Computed values

| crystal | space group | theory | result |
|---|---|---|---|
| BaNi5Ga3 | P-6m2 | r2SCAN | volume 15.6 Å³ per atom |
| Al2Ti2S7 | P-3m1 | vdW-DF3-opt2 | energy of formation -1.27 eV per atom |